| crystal | case | functional | remark | result |
|---|---|---|---|---|
| SrTiO₃ (perovskite) | (110) film coherently strained to SrIrO₃, space group Cc | r²SCAN+rVV10 | not checked against measurements; its symmetry isn't settled | effective coordination number of Ti 5.8; maximum atomic displacement of Ti relative to its ideal position 0.10 Å; maximum atomic displacement of O relative to its ideal position 0.12 Å |
| nonpolar orthorhombic Pbcn polymorph of HfO₂ at an Ti cation fraction of 6.25% | +2% biaxial strain relative to the polar phase's (111) plane, lowest-energy orientation for this phase, one Hf₃₀Ti₂O₆₄ SQS cell | r²SCAN+rVV10 | - | effective coordination number of Ti 5.5; average bond length l_av of Ti 1.958 Å; effective coordination number of Hf 5.8; average bond length l_av of Hf 2.085 Å; effective coordination number of O 2.9; average bond length l_av of O 2.075 Å |
| SrTiO₃ (perovskite) | epitaxial (111) film fully strained on SrVO₃, P1̄ phase | r²SCAN+rVV10 | not checked against measurements | effective coordination number of Ti 6; maximum atomic displacement of Ti relative to its ideal position 0.00 Å; maximum atomic displacement of O relative to its ideal position 0.18 Å |
| titanium-doped ZrO₂, monoclinic P21/c polymorph, 6.25% cation-site doping | relaxed lattice parameters and positions (zero stress), one Zr₃₀Ti₂O₆₄ SQS, no configurational averaging | r²SCAN+rVV10 | - | effective coordination number of Ti 5.7; average bond length l_av of Ti 2.009 Å; effective coordination number of Zr 6.7; average bond length l_av of Zr 2.140 Å; effective coordination number of O 3.4; average bond length l_av of O 2.132 Å |
| Al-doped rutile TiO₂ with 2 Al replacing Ti and 1 O vacancy per 16 formula units | film orientation: (110), in-plane lattice: clamped to MoO₂, space group: C2, configuration: lowest in energy found | r²SCAN+rVV10 | not checked against measurements; the rutile cell can't hold a distortion that may lower it; for one orientation of the dopants | effective coordination number of Ti 5.3; maximum atomic displacement of Ti relative to its ideal position 0.43 Å; maximum atomic displacement of O relative to its ideal position 0.20 Å |
| perovskite BaTiO₃ with 1 Ba substituting for Ti and 1 O vacancy per 8 formula units | most stable configuration found, cell and ions fully relaxed, Cm symmetry | r²SCAN+rVV10 | not checked against measurements | effective coordination number of Ti 4.4; maximum atomic displacement of Ti relative to its ideal position 0.60 Å; maximum atomic displacement of O relative to its ideal position 1.37 Å |
| rock salt-type Al₀.₆₇Sc₀.₃₃N:Mg,Ti (8.33% Mg, 8.33% Ti, relative to all cations) | relaxed lattice parameters and positions (zero stress), one Al₂₄Sc₁₆Ti₄Mg₄N₄₈ SQS, no configurational averaging | r²SCAN+rVV10 | - | effective coordination number of Ti 5.8; average bond length l_av of Ti 2.077 Å; effective coordination number of N 5.7; average bond length l_av of N 2.110 Å |
| perovskite CaTiO3 | (111) film at +2% biaxial strain, space group Pc | r²SCAN+rVV10 | not checked against measurements | effective coordination number of Ti 5.8; maximum atomic displacement of Ti relative to its ideal position 0.10 Å; maximum atomic displacement of O relative to its ideal position 0.45 Å |